DFT results

[HSE06 hybrid DFT] AgInSeS in I2_12_12_1, no. 24: calculated direct gap Eg^dir = 1.23 eV
[HSE06 hybrid DFT] LiSiAsTe in Pca2_1, no. 29: calculated direct gap Eg^dir = 2.31 eV, calculated Eg^SOC = 1.80 eV
[HSE06 hybrid DFT] Sr2MgO2Br2 in I4/mmm, no. 139: calculated direct gap Eg^dir = 5.64 eV
[HSE06+D3] ordered In0.25Al0.75Sb in I-42m, no. 121: calculated direct gap Eg^dir = 1.76 eV, calculated Eg^SOC = 1.37 eV, crystallographic density Dx = 4.84 g cm⁻³, formation energy with respect to competing phases = 2 meV/atom
[HSE06 hybrid DFT] CaCoSc2SbI4 in R3m: calculated direct gap Eg^dir = 1.56 eV, calculated Eg^SOC = 1.24 eV
[HSE06 hybrid DFT] CaAlSiN3 in Cc: calculated direct gap Eg^dir = 4.77 eV, crystallographic density Dx = 3.25 g cm⁻³, formation energy with respect to competing phases = -18 meV/atom [observed: CaAlSiN3 (Cmc21): optical gap = 5.3 eV (powder, absorption edge, approximate, diffuse reflection), density = 3.26 g/cm³ (Eu2+-activated phosphor)]
[HSE06 hybrid DFT] β-bismuth oxide: calculated direct gap Eg^dir = 2.56 eV [observed: band gap = 2.58 eV (β, tetragonal)]
[HSE06 hybrid DFT] beryllium fluoride in C2/m, no. 12: calculated direct gap Eg^dir = 10.57 eV